Computed values

Compound  Space group  Case  Functional  Remark  Result
Ruddlesden-Popper Sr3Mo2O7  I4/mmm, no. 139  -  DFT-PBE  -  D(E) averaged from about 0.4 eV below to about 0.4 eV above E_F 0.374 states/eV per atom
Cr2WMoN4  P3m1, no. 156  +0.8% biaxial strain in the (0001) plane  DFT-PBE  -  D(E) averaged from about 0.4 eV below to about 0.4 eV above E_F 0.612 states/eV per atom; total energy per atom referenced to zero strain 2.240 meV per atom; average of the two in-plane principal stresses (tension taken as positive) 5.432 GPa
NbSi3C2Ge2  P3m1, no. 156  -  DFT-r2SCAN  -  D(E) averaged from about 0.4 eV below to about 0.4 eV above E_F 0.364 states/eV per atom
ZrTiV2Co4Si4  Pm, no. 6  -1% biaxial strain in the (001) plane  DFT-r2SCAN  -  D(E) averaged from about 0.4 eV below to about 0.4 eV above E_F 0.700 states/eV per atom; total energy per atom referenced to zero strain 2.920 meV per atom; average of the two in-plane principal stresses (tension taken as positive) -3.724 GPa
Hf5NbC6  C2/m, no. 12  -  DFT-PBEsol  -  D(E) averaged from about 0.4 eV below to about 0.4 eV above E_F 0.191 states/eV per atom
MnFeCoNi9  P4mm  -  DFT-PBEsol  -  D(E) averaged from about 0.4 eV below to about 0.4 eV above E_F 1.086 states/eV per atom; near-E_F spin polarization -47.09 %; largest atomic spin magnetic moment 3.215 μ_B
Hf7CN6  R-3m, no. 166  +1% biaxial strain in the (0001) plane  vdW-DF  -  D(E) averaged from about 0.4 eV below to about 0.4 eV above E_F 0.287 states/eV per atom
Zr2Fe3Ge  P6_3/mmc, no. 194  spins ferromagnetic  DFT-PBEsol  -  D(E) averaged from about 0.4 eV below to about 0.4 eV above E_F 0.666 states/eV per atom; near-E_F spin polarization -7.73 %; largest atomic spin magnetic moment 1.666 μ_B
Mo3ReS8  Pmm2, no. 25  +2% biaxial strain in the (010) plane  optB88-vdW  doubtful  D(E) averaged from about 0.4 eV below to about 0.4 eV above E_F 0.267 states/eV per atom
HfNbV2Se8  P2/m  -  SCAN  doubtful: the cells may differ in a second way, such as a distortion that only some of them made, so their differences needn't come from the stated change  D(E) averaged from about 0.4 eV below to about 0.4 eV above E_F 0.354 states/eV per atom; near-E_F spin polarization 64.47 %; largest atomic spin magnetic moment 1.625 μ_B
TiV2NbO8  Cmmm, no. 65  +2.4% biaxial strain in the (100) plane  DFT-PBEsol  -  D(E) averaged from about 0.4 eV below to about 0.4 eV above E_F 0.465 states/eV per atom; near-E_F spin polarization 92.76 %; largest atomic spin magnetic moment 1.078 μ_B; total energy per atom referenced to zero strain 19.44 meV per atom; average of the two in-plane principal stresses (tension taken as positive) 11.90 GPa
Nb2CN  Pm, no. 6  -3% biaxial strain in the (100) plane  optB86b-vdW  -  D(E) averaged from about 0.4 eV below to about 0.4 eV above E_F 0.382 states/eV per atom
In2Al4N5Sb  P3m1, no. 156  +1% biaxial strain in the (0001) plane  DFT (LDA)  -  D(E) averaged from about 0.4 eV below to about 0.4 eV above E_F 0.120 states/eV per atom; total energy per atom referenced to zero strain 2.850 meV per atom; average of the two in-plane principal stresses (tension taken as positive) 3.166 GPa
LiZnC12  P6/mmm, no. 191  +1.6% biaxial strain in the (11-20) plane  DFT-r2SCAN  -  D(E) averaged from about 0.4 eV below to about 0.4 eV above E_F 0.127 states/eV per atom
GaAl5PAs5  P3m1  -1.5% biaxial strain in the (0001) plane  DFT-PBE  -  D(E) averaged from about 0.4 eV below to about 0.4 eV above E_F 0.287 states/eV per atom; total energy per atom referenced to zero strain 4.167 meV per atom; average of the two in-plane principal stresses (tension taken as positive) -2.282 GPa
Hf2ZrMoN4  P-6m2  P-6m2 order with 14% unlike pairs  DFT-PBEsol  -  D(E) averaged from about 0.4 eV below to about 0.4 eV above E_F 0.425 states/eV per atom; total-energy difference E − E(ordered P3m1) 2.890 meV per atom
Al2B4N3As3  P3m1  -  PBE+rVV10L  -  D(E) averaged from about 0.4 eV below to about 0.4 eV above E_F 0.285 states/eV per atom
VAsBr  Cmmm, no. 65  at 1 GPa  DFT-r2SCAN  -  D(E) averaged from about 0.4 eV below to about 0.4 eV above E_F 0.478 states/eV per atom; near-E_F spin polarization 10.26 %; largest atomic spin magnetic moment 1.928 μ_B
Th2Co17  R-3m  -1.5% uniaxial strain along [11-20]  DFT-PBEsol  -  D(E) averaged from about 0.4 eV below to about 0.4 eV above E_F 1.227 states/eV per atom; near-E_F spin polarization -57.67 %; largest atomic spin magnetic moment 1.607 μ_B; total energy per atom referenced to zero strain 1.915 meV per atom; uniaxial stress σ (positive in tension) -3.181 GPa
MoVS4  P-3m1, no. 164  +1% uniaxial strain along [1-100]  PBE+D3(BJ)  -  D(E) averaged from about 0.4 eV below to about 0.4 eV above E_F 0.272 states/eV per atom; near-E_F spin polarization -19.29 %; largest atomic spin magnetic moment 0.729 μ_B; total energy per atom referenced to zero strain 0.911 meV per atom; uniaxial stress σ (positive in tension) 1.898 GPa
Ga2NP  Amm2  -  rVV10  -  D(E) averaged from about 0.4 eV below to about 0.4 eV above E_F 0.133 states/eV per atom
WV6N7  R-3  -  rev-vdW-DF2  -  D(E) averaged from about 0.4 eV below to about 0.4 eV above E_F 0.704 states/eV per atom
TiCoSi  Pnma, no. 62  -  DFT-PBE  -  D(E) averaged from about 0.4 eV below to about 0.4 eV above E_F 0.758 states/eV per atom
ZrCo6Ge6  P6/mmm  +4.5% shear strain between [0001] and [1-100]  PW91  -  D(E) averaged from about 0.4 eV below to about 0.4 eV above E_F 0.760 states/eV per atom